First-principles data

When BaGaBi (space group P63mc, No. 186) is calculated with r²SCAN+rVV10, the DOS at EF is 0.080 per eV per atom. We ran DFT (r2SCAN) on filled skutterudite GdFe4P12 and found that its DOS at EF is 0.29 per eV per atom. We ran DFT (r2SCAN) on Ti2MnSi2 (space group P4/mbm) and found that its DOS at EF is 0.49 per eV per atom. We ran r²SCAN+rVV10 on K2U2HfS6 (space group C2/m) and found that its DOS at EF is 0.078 per eV per atom. When Ag4AuO4 (space group I4/m, No. 87) is calculated with DFT (r2SCAN), the DOS at EF is 0.44 per eV per atom. When Ca5Pd2Au2 (space group Cmce, No. 64) is calculated with DFT (r2SCAN), the DOS at EF is 0.54 per eV per atom. When Pt6GaSi (space group I-42m, No. 121) is calculated with DFT (r2SCAN), the DOS at EF is 0.54 per eV per atom. We ran DFT (r2SCAN) on MnFe6Ge (space group P-6m2) and found that its DOS at EF is 0.52 per eV per atom. We ran DFT (r2SCAN) on Ba2Sc2Sn2O (space group I4/mmm) and found that its DOS at EF is 0.008 per eV per atom. When Ca5Sn3 (space group I4/mcm, No. 140) is calculated with DFT (r2SCAN), the DOS at EF is 0.25 per eV per atom. We ran DFT (r2SCAN) on Mn5Al (space group C2/m, No. 12) and found that its DOS at EF is 0.52 per eV per atom. We ran r²SCAN+rVV10 on NaTiVTe4 (space group P1, No. 1) and found that its DOS at EF is 0.33 per eV per atom. When GdMn12 (space group Imm2, No. 44) is calculated with DFT (r2SCAN), the DOS at EF is 0.42 per eV per atom. We ran DFT (r2SCAN) on CaW2Al4 (space group I4/mmm, No. 139) and found that its DOS at EF is 0.51 per eV per atom. When Fr2Rb2CuO2 (space group C2/m, No. 12) is calculated with r²SCAN+rVV10, the DOS at EF is 0.20 per eV per atom. When Pd5Bi2Se2 (space group C2/m, No. 12) is calculated with DFT (r2SCAN), the DOS at EF is 0.39 per eV per atom.